Computed values

According to r²SCAN, an O atom (bonded to 2 Ga and 1 Zn; 3.17 Å from the defect) at an O vacancy holding two H (charge +2; as one H on metal and a hydroxyl; the missing O was bonded to 1 In, 1 Ga and 1 Zn; nearest metals Ga at 1.8 Å, In at 2.1 Å, Zn at 2.6 Å, Ga at 3.1 Å and Zn at 3.8 Å) in low-density a-InGaZnO4 (ρ = 4.75 g/cm³) (remark: not checked against measurements; a learned potential made the glass; without the cell's charged background, about 0.2 eV higher per unit of positive charge; with the core hole its sign may differ) has an initial-state ΔBE(O 1s) vs. the O mean in the defect-free film of 0.23 eV and an initial-state oxygen 1s core-electron binding energy minus that of the same atom without the defect of -0.01 eV.